Computed values

[ωB97M-V with measured sublimation enthalpies and rev-vdW-DF2's formation energy of the solid] the reaction Sc(Me-amd)Cp2(g) + 1/3 Si3H8(g) → ScSi(s) + 2 CpH(g) + C2H4(g) + 2 HCN(g) + 11/6 H2(g), Me-amd: N,N'-dimethylacetamidinate (remark: this method missed its lab check): change in enthalpy on reaction, ΔH, at 298 K = 5.61 eV
[ωB97M(2) with measured sublimation enthalpies and rev-vdW-DF2's formation energy of the solid] the reaction Ti(CH3)2Cp2(g) + 2 SiH3CH3(g) → TiSi2(s) + 2 CpH(g) + 4 CH4(g) (remark: the same calculation in ωB97M-V missed its lab check): change in enthalpy on reaction, ΔH, at 298 K = -1.83 eV
[ωB97M(2) with measured sublimation enthalpies] the reaction Rh(acac)(CO)2(g) → Rh(s) + CH2C(OH)CHCO(g) + 1/2 C2H2(g) + 2 CO(g) + H2(g), acac: acetylacetonate (remark: the same calculation in ωB97M-V missed its lab check): change in enthalpy on reaction, ΔH, at 298 K = 4.23 eV
[ωB97M-V with measured sublimation enthalpies] the reaction Co(CH2CHCH2)(CO)3(g) + 1/2 CH3CH2OH(g) → Co(s) + 3/2 CH2CCH2(g) + 1/2 CH3CHO(g) + 3/2 CO2(g) (remark: this method missed its lab check): change in enthalpy on reaction, ΔH, at 298 K = -0.06 eV
[CCSD(T) with measured sublimation enthalpies and rev-vdW-DF2's formation energy of the solid] reaction Ni(tmeda)Cl2(g) + 6 SiH3Cl(g) → NiSi2(s) + tmeda(g) + 4 SiH2Cl2(g) + 5 H2(g), tmeda: tetramethylethylenediamine: change in enthalpy on reaction, ΔH, at 298 K = -1.94 eV
[ωB97M-V with measured sublimation enthalpies and rev-vdW-DF2's formation energy of the solid] reaction CoCp2(g) + 4 SiH3Cl(g) → CoSi2(s) + 2 SiCl2(g) + 5 C2H2(g) + 6 H2(g) (remark: this method missed its lab check): change in enthalpy on reaction, ΔH, at 298 K = 9.78 eV
[CCSD(T) with measured sublimation enthalpies] reaction Ir(CH2CHCH2)(CO)3(g) + 7/4 O2(g) → Ir(s) + CH2CCH2(g) + 3 CO2(g) + 1/2 H2O(g): change in enthalpy on reaction, ΔH, at 298 K = -7.36 eV
[CCSD(T) with measured sublimation enthalpies and rev-vdW-DF2's formation energy of the solid] the reaction PtF6(g) + 5/6 Si3H8(g) → PtSi(s) + 3/2 SiF4(g) + 10/3 H2(g): change in enthalpy on reaction, ΔH, at 298 K = -21.57 eV
[ωB97M-V with measured sublimation enthalpies and rev-vdW-DF2's formation energy of the solid] reaction 3/2 [Al(N(CH3)2)3]2(g) + Ni(CH2CHCH2)Cp(g) → NiAl(s) + Al(N(CH3)2)2Cp(g) + Al(CH2CHCH2)(N(CH3)2)2(g) + 5 CH3NCH2(g) + 5/2 H2(g) (remark: this method missed its lab check): change in enthalpy on reaction, ΔH, at 298 K = 7.64 eV
[ωB97M-V with measured sublimation enthalpies and rev-vdW-DF2's formation energy of the solid] reaction Mo(C6H6)2(g) + 4 SiH3Cl(g) → MoSi2(s) + C6H6(g) + 2 SiCl2(g) + 3 C2H2(g) + 6 H2(g) (remark: this method missed its lab check): change in enthalpy on reaction, ΔH, at 298 K = 5.39 eV
[ωB97M(2) with measured sublimation enthalpies and rev-vdW-DF2's formation energy of the solid] reaction Co(acac)3(g) + 3/2 SiH3Cl(g) → CoSi(s) + 21/8 CH3CHCHC(CH3)O(g) + 1/2 SiHCl3(g) + 3/2 CO2(g) + 3/8 CO(g) + 2 H2(g), acac: acetylacetonate (remark: the same calculation in ωB97M-V missed its lab check): change in enthalpy on reaction, ΔH, at 298 K = 0.63 eV
[ωB97M(2) with measured sublimation enthalpies and rev-vdW-DF2's formation energy of the solid] reaction NiCl2(g) + 3 SiH2I2(g) → NiSi(s) + 1/2 SiCl4(g) + 3/2 SiI4(g) + 3 H2(g) (remark: the same calculation in ωB97M-V missed its lab check): change in enthalpy on reaction, ΔH, at 298 K = -3.78 eV
[CCSD(T) with measured sublimation enthalpies] the reaction Ni(Me-amd)2(g) + 7/2 CH3OH(g) → Ni(s) + 7/2 CO(g) + 2 N2(g) + 8 CH4(g), Me-amd: N,N'-dimethylacetamidinate: change in enthalpy on reaction, ΔH, at 298 K = -4.18 eV
[ωB97M(2) with measured sublimation enthalpies] WCl₆ (g) + 3 SiH₄ (g) = W (s) + 3 SiCl₂ (g) + 6 H₂ (g) (remark: the same calculation in ωB97M-V missed its lab check): change in enthalpy on reaction, ΔH, at 298 K = 0.16 eV
[CCSD(T) with measured sublimation enthalpies and rev-vdW-DF2's formation energy of the solid] reaction 5 Ni(CH2CHCH2)Cp(g) + 8 AlCl3(g) + 29/2 H2(g) → Ni5Al3(s) + 5 AlCp(g) + 5 C2H2(g) + 5 CH4(g) + 24 HCl(g): change in enthalpy on reaction, ΔH, at 298 K = 28.79 eV
[ωB97M(2) with measured sublimation enthalpies and rev-vdW-DF2's formation energy of the solid] reaction 7/3 Al(C2H5)3(g) + RuCl4(g) → RuAl(s) + 4/3 AlCl3(g) + 7 C2H4(g) + 7/2 H2(g) (remark: the same calculation in ωB97M-V missed its lab check): change in enthalpy on reaction, ΔH, at 298 K = -2.17 eV
[CCSD(T) with measured sublimation enthalpies and rev-vdW-DF2's formation energy of the solid] reaction 31 Ni(CH2CHCH2)2(g) + 6 Si2Cl6(g) + 18 H2(g) → Ni31Si12(s) + 31 CH3CHCH2(g) + 31 CH2CCH2(g) + 36 HCl(g): change in enthalpy on reaction, ΔH, at 298 K = 15.29 eV
[ωB97M(2) with measured sublimation enthalpies and rev-vdW-DF2's formation energy of the solid] reaction 3 Ni(CH2CHCH2)2(g) + AlCl3(g) + 9/2 H2(g) → Ni3Al(s) + 6 CH3CHCH2(g) + 3 HCl(g) (remark: the same calculation in ωB97M-V missed its lab check): change in enthalpy on reaction, ΔH, at 298 K = -0.13 eV
[ωB97M-V with measured sublimation enthalpies] Mo(C₆H₆)₂ (g) + 18 N₂H₄ (g) = Mo (s) + 12 HCN (g) + 24 NH₃ (g) (remark: this method missed its lab check): change in enthalpy on reaction, ΔH, at 298 K = -14.93 eV
[ωB97M(2) with measured sublimation enthalpies] the reaction Ru(hfac)2(CO)2(g) + SiH4(g) → Ru(s) + SiH3OC(CF3)(CHC(CF3)(O))(g) + Hhfac(g) + 2 CO(g), Hhfac: hexafluoroacetylacetone (enol), hfac: hexafluoroacetylacetonate (remark: the same calculation in ωB97M-V missed its lab check): change in enthalpy on reaction, ΔH, at 298 K = 1.28 eV
[CCSD(T) with measured sublimation enthalpies and rev-vdW-DF2's formation energy of the solid] reaction TiI4(g) + 2 SiHCl3(g) + 2 H2(g) → TiSi(s) + SiCl4(g) + 2 HCl(g) + 4 HI(g): change in enthalpy on reaction, ΔH, at 298 K = 3.83 eV
[ωB97M-V with measured sublimation enthalpies] reaction Al(CH3CH(CH2)CH3)3(g) + 1/3 [CuI]3(g) → Cu(s) + Al(CH3CH(CH2)CH3)2I(g) + CH3C(CH2)CH3(g) + 1/2 H2(g) (remark: this method missed its lab check): change in enthalpy on reaction, ΔH, at 298 K = -0.14 eV
[ωB97M(2) with measured sublimation enthalpies and rev-vdW-DF2's formation energy of the solid] reaction 5 Mo((CH3)3CN)2(N(CH3)2)2(g) + 3 SiH4(g) → Mo5Si3(s) + 10 CH3C(CH2)CH3(g) + 20 HCN(g) + 31 H2(g) (remark: the same calculation in ωB97M-V missed its lab check): change in enthalpy on reaction, ΔH, at 298 K = 28.89 eV
[ωB97M-V with measured sublimation enthalpies and rev-vdW-DF2's formation energy of the solid] reaction 5 TiCl₄(g) + 32 SiHCl₃(g) → Ti₅Si₃(s) + 29 SiCl₄(g) + 16 H₂(g) (remark: this method missed its lab check): change in enthalpy on reaction, ΔH, at 298 K = -3.28 eV